Task: estimate the rev-vdW-DF2 on r2SCAN+rVV10 geometries result for one Ni atom on free-standing monolayer 1H-MoTe2 with two Te vacancies, one in each face and as close as they can be (remark: not checked against measurements).
Answer: barrier to pass through the sheet from where it lands 0.78 eV

Q: What does rev-vdW-DF2 on r2SCAN+rVV10 geometries give for lone tungsten adatom on suspended monolayer 1H-MoSe2 with one Mo and three of its coordinating Se atoms missing, cut from the upper surface (remark: not checked against measurements; assumes that the spin changes freely; leaving the opening costs more)?
A: The barrier to pass through the sheet from where it lands (from above) is 2.25 eV and the barrier to pass through the sheet from where it lands (from below) is 2.53 eV.

Q: What does rev-vdW-DF2 on r2SCAN+rVV10 geometries give for one Sn atom on free-standing monolayer 1H-WSe2 with one W vacancy (remark: not checked against measurements; a trap on the path costs more to leave; from below, a trap on the path costs more to leave; assumes that the spin changes freely; leaving the opening costs more)?
A: The barrier to pass through the sheet from where it lands (from above) is 0.83 eV and the barrier to pass through the sheet from where it lands (from below) is 0.79 eV.

Task: estimate the rev-vdW-DF2 on r2SCAN+rVV10 geometries result for isolated V atom on suspended pristine bilayer SiO2 (hexagonal) (remark: not checked against measurements).
Answer: barrier to pass through the sheet from where it lands 0.43 eV

Task: estimate the RPBE on r2SCAN+rVV10 geometries result for lone indium adatom on suspended monolayer graphene with a subnanometre pore of one missing C6 ring, its 6 rim atoms replaced by oxygen (remark: not checked against measurements; leaving the opening costs more).
Answer: barrier to pass through the sheet from where it lands 0.04 eV

Q: What does HSE06+rVV10 on r2SCAN+rVV10 geometries give for a single Ir adatom on free-standing monolayer h-BN with one B monovacancy under 4% biaxial tensile strain (remark: not checked against measurements; leaving the opening costs more)?
A: The barrier to pass through the sheet from where it lands is 1.17 eV.

Q: What does r2SCAN+rVV10 give for one Mo atom on defective free-standing monolayer 1H-MoS2 (a single V_S in the upper face) under 4% biaxial tension (remark: not checked against measurements; the top is a crossing of two electronic states; a lower path may be missing; a trap on the path costs more to leave; leaving the opening costs more)?
A: The barrier to pass through the sheet from where it lands (from above) is 1.89 eV and the barrier to pass through the sheet from where it lands (from below) is 2.14 eV.

Task: estimate the r2SCAN+rVV10 result for single Re adatom on a free-standing pristine GaS monolayer (remark: not checked against measurements; may not be converged; a trap on the path costs more to leave; the highest hop lies on one face, not in the crossing).
Answer: barrier to pass through the sheet from where it lands 0.09 eV

Task: estimate the RPBE on r2SCAN+rVV10 geometries result for one Li adatom on 4% biaxially tensile-strained free-standing monolayer 1H-MoS2 with two S vacancies, one on each face, as near as they can be (remark: not checked against measurements).
Answer: barrier to pass through the sheet from where it lands 2.77 eV

Q: What does RPBE on r2SCAN+rVV10 geometries give for single Na adatom on a free-standing pristine GaSe monolayer (remark: not checked against measurements)?
A: The barrier to pass through the sheet from where it lands is 1.72 eV.

Task: estimate the rev-vdW-DF2 on r2SCAN+rVV10 geometries result for isolated Fe atom on a suspended pristine 1H-MoTe2 monolayer (remark: not checked against measurements; a trap on the path costs more to leave; assumes that the spin changes freely).
Answer: barrier to pass through the sheet from where it lands 0.81 eV

Task: estimate the r2SCAN+rVV10 result for Bi adatom on freestanding N-doped divacancy graphene with 4 N atoms substituted at the vacancy edge (remark: not checked against measurements).
Answer: barrier to pass through the sheet from where it lands 3.86 eV

Task: estimate the RPBE on r2SCAN+rVV10 geometries result for single Au atom on free-standing ML 1H-WS2 with an in-plane S divacancy, both vacancies in the top face at adjacent sites (remark: not checked against measurements).
Answer: barrier to pass through the sheet from where it lands (from above) 5.96 eV and barrier to pass through the sheet from where it lands (from below) 4.48 eV

Q: What does r2SCAN+rVV10 give for Li single atom + V_S(top) + V_S(bottom), nearest pair, in free-standing 1T-TiS2 monolayer (remark: not checked against measurements; the empty opening is metastable; assumes that the spin changes freely)?
A: The barrier to pass through the sheet from where it lands is 1.61 eV.

Task: estimate the rev-vdW-DF2 on r2SCAN+rVV10 geometries result for single Ru atom on S-deficient freestanding monolayer 1T-TiS2, one S atom removed from the top surface (remark: not checked against measurements).
Answer: barrier to pass through the sheet from where it lands (from above) 0.90 eV and barrier to pass through the sheet from where it lands (from below) 1.42 eV

Task: estimate the HSE06+rVV10 on r2SCAN+rVV10 geometries result for isolated Ir atom on defective free-standing ML GaS (one V_S, upper face) (remark: not checked against measurements; a trap on the path costs more to leave; from below, a trap on the path costs more to leave; the highest hop lies on one face, not in the crossing).
Answer: barrier to pass through the sheet from where it lands (from above) 3.98 eV and barrier to pass through the sheet from where it lands (from below) 0.04 eV

Task: estimate the r2SCAN+rVV10 result for isolated Pd atom on a suspended pristine 1H-MoS2 monolayer (remark: not checked against measurements; the top is a crossing of two electronic states; assumes that the spin changes freely).
Answer: barrier to pass through the sheet from where it lands 5.62 eV

Q: What does HSE06+rVV10 on r2SCAN+rVV10 geometries give for a lone Au atom on free-standing graphene with a divacancy edge-decorated by one H per rim atom (4 rim atoms) (remark: not checked against measurements)?
A: The barrier to pass through the sheet from where it lands is 2.22 eV.

Q: What does r2SCAN+rVV10 give for lone Ni atom on substrate-free pristine single-layer graphene (remark: not checked against measurements)?
A: The barrier to pass through the sheet from where it lands is 8.36 eV.

Task: estimate the rev-vdW-DF2 on r2SCAN+rVV10 geometries result for isolated V atom on free-standing monolayer h-BN with a four-atom hole (one N and its 3 neighbours) passivated by one H on each of its 6 rim atoms (remark: not checked against measurements).
Answer: barrier to pass through the sheet from where it lands 0.90 eV

Task: estimate the rev-vdW-DF2 on r2SCAN+rVV10 geometries result for one Sb atom on a freestanding ML h-BN membrane with a double-vacancy (DV) defect (remark: not checked against measurements; leaving the opening costs more).
Answer: barrier to pass through the sheet from where it lands 1.49 eV

Q: What does HSE06+rVV10 on r2SCAN+rVV10 geometries give for a lone K atom on free-standing graphene with a divacancy edge-decorated by one H per rim atom (4 rim atoms) (remark: not checked against measurements)?
A: The barrier to pass through the sheet from where it lands is 4.81 eV.

Task: estimate the r2SCAN+rVV10 result for isolated Ti atom on substrate-free 1H-WSe2 single layer with two side-by-side through-thickness Se divacancies (remark: not checked against measurements; assumes that the spin changes freely; leaving the opening costs more).
Answer: barrier to pass through the sheet from where it lands 1.25 eV

Q: What does r2SCAN+rVV10 give for single Zn atom on S-deficient freestanding monolayer 1T-SnS2, one S atom removed from the top surface (remark: not checked against measurements; may not be converged; a trap on the path costs more to leave; from below, a trap on the path costs more to leave)?
A: The barrier to pass through the sheet from where it lands (from above) is 0.32 eV and the barrier to pass through the sheet from where it lands (from below) is 0.68 eV.

Q: What does rev-vdW-DF2 on r2SCAN+rVV10 geometries give for one Bi atom on free-standing monolayer h-BN with a single B vacancy whose 3 rim atoms are replaced by O (remark: not checked against measurements; assumes that the spin changes freely)?
A: The barrier to pass through the sheet from where it lands is 5.54 eV.

Q: What does RPBE on r2SCAN+rVV10 geometries give for a single Ir adatom on free-standing pristine graphene under 4% biaxial tensile strain (remark: not checked against measurements)?
A: The barrier to pass through the sheet from where it lands is 5.53 eV.

Task: estimate the rev-vdW-DF2 on r2SCAN+rVV10 geometries result for atomic oxygen (one atom) on free-standing single-layer graphene with one V_C defect (remark: r2SCAN+rVV10 missed the one such barrier measured; the top is no saddle, but the path's highest minimum; only between two bound sites, not for getting free; leaving the opening costs more; partly strain, at r2SCAN+rVV10's lattice constant).
Answer: barrier to pass through the sheet from where it lands 0.00 eV

Q: What does rev-vdW-DF2 on r2SCAN+rVV10 geometries give for isolated Ag atom on suspended pristine bilayer SiO2 (hexagonal) (remark: not checked against measurements)?
A: The barrier to pass through the sheet from where it lands is 0.66 eV and the barrier to pass through the sheet from its deepest site is 0.63 eV.

Task: estimate the RPBE on r2SCAN+rVV10 geometries result for one Sn atom on free-standing graphene with a divacancy (remark: not checked against measurements; a trap on the path costs more to leave; the highest hop lies on one face, not in the crossing; leaving the opening costs more).
Answer: barrier to pass through the sheet from where it lands 0.44 eV

Q: What does rev-vdW-DF2 on r2SCAN+rVV10 geometries give for Co single atom + V_S(top) + V_S(bottom), nearest pair, in free-standing 1T-HfS2 monolayer (remark: not checked against measurements)?
A: The barrier to pass through the sheet from where it lands is 1.64 eV.

Q: What does RPBE on r2SCAN+rVV10 geometries give for one Pb atom on free-standing monolayer h-BN with a six-atom hole (one ring) whose 6 rim atoms each carry one H (remark: not checked against measurements; assumes that the spin changes freely)?
A: The barrier to pass through the sheet from where it lands is 1.29 eV.

Task: estimate the r2SCAN+rVV10 result for one Ti atom on free-standing monolayer 1H-WS2 with a vacancy of one W and three of its S neighbours (cut from the upper face) (remark: not checked against measurements; leaving the opening costs more).
Answer: barrier to pass through the sheet from where it lands (from above) 0.03 eV, barrier to pass through the sheet from where it lands (from below) 0.08 eV and barrier to pass through the sheet from its deepest site 0.12 eV